Computed values

AlN [P63mc], Si on N's site at the I1 stacking fault on (0001), charge -1 by PBEsol on r2SCAN geometries (remark: not checked against measurements) => dopant segregation energy at the site closest to the fault plane, taken from the side of the polar fault with the lower dopant energy, negative values meaning segregation is favored -0.210 eV
Al replacing Ir at the coincidence heterointerface of IrAl(110) and the Ta-terminated (0001) face of WC-prototype TaN, interface area per antisite atom 1.14 nm², commensurate at 9:16 surface cells, 5.9° twist, TaN strains -0.4% / -4.2% by RPBE (remark: the same calculation in r2SCAN missed its lab check; an idealized interface, with no sites tried inside the TaN; the conductor would break within itself first) => Rice–Wang strengthening energy per antisite atom on the IrAl fracture surface (positive if strengthening, negative if embrittling) -0.97 eV
Cu [Fm-3m, no. 225], freestanding 1.24 nm thick membrane with (111) surface orientation, made, 6 atomic layers thick, [10-1] transport at 300 K, states projected onto atom-centered spheres by r²SCAN => relative contribution of atomic layer 1 from the top to the ballistic conductance 17.3 %, relative contribution of atomic layer 2 from the top to the ballistic conductance 16.1 %, relative contribution of atomic layer 3 from the top to the ballistic conductance 16.6 %
sinoite (Si2N2O), Si monovacancy (VSi), charge -1, spin 1/2, about C1 symmetry, nucleus: O with 2 Si at 1.62 to 1.63 Å, 2.64 Å from the atom with the most spin by r2SCAN on HSE06 geometries (remark: this charge is never the stable one; in a test radical the isotropic part was over 25% off the all-electron value) => a_iso(¹⁷O) -7.46 MHz, ¹⁷O anisotropic HFCC A_aniso (A∥ = A_iso + 2A_aniso) -7.38 MHz
Ge(111), with one Cl on each top Ge atom, surface Ge atom (bonded to Cl and 3 Ge; 2.2 Å below the surface's top heavy atom; one of 9 alike) by HSE06 ΔSCF on r2SCAN+rVV10 geometries (remark: a 3p hole stands in for the 3d one) => Ge 3d5/2 CEBE (vs. vacuum, calibrated to one measured line) 36.03 eV, ΔE_B(Ge 3d5/2) relative to the substrate line 0.47 eV
gaseous AlFI2, name: fluorodiiodoaluminium by CCSD(T)//ωB97X-D3(BJ) (remark: not checked against measurements) => electron affinity (vertical) 0.26 eV, electron affinity (adiabatic) 1.52 eV, negative-ion vertical detachment energy 2.54 eV
a-InGaZnO4 with a surface OH coverage of 6.9 per nm², tricarbonyl(trimethylenemethane)ruthenium adsorbed, surface cell area 1.16 nm² by transition-state theory on optB88-vdW//r2SCAN+rVV10 (remark: not checked against measurements; one patch of a glass that a learned potential made; the slab has a lower form) => Arrhenius E_a for molecular desorption at 250 °C 0.84 eV, common logarithm of k_des in s⁻¹ for the molecularly adsorbed species leaving intact at 150 °C 7.1, common logarithm of k_des in s⁻¹ for the molecularly adsorbed species leaving intact at 250 °C 9.0, common logarithm of k_des in s⁻¹ for the molecularly adsorbed species leaving intact at 350 °C 10.3, common logarithm of k_des in s⁻¹ for the molecularly adsorbed species leaving intact at 450 °C 11.2
bare NiAl(110), Co atom (bonded to 3 C and N, and to Al of the surface) of intact adsorbed Co(CO)3(NO), coverage 1.08 per nm² by r2SCAN ΔSCF on r2SCAN+rVV10 geometries (remark: not checked against measurements; less sure for a transition metal in a compound) => Co 2p3/2 CLS after adding the surface's pre-adsorption work function (ref. Co bonded to N and 3 C in Co(CO)3(NO) gas) -3.26 eV, initial-state part of the Co 2p3/2 shift (relative to Co bonded to N and 3 C in gaseous Co(CO)3(NO), after adding the adsorbate-free surface's work function) -0.55 eV, final-state (screening) part of the Co 2p3/2 shift (relative to Co bonded to N and 3 C in gaseous Co(CO)3(NO), after adding the adsorbate-free surface's work function) -2.71 eV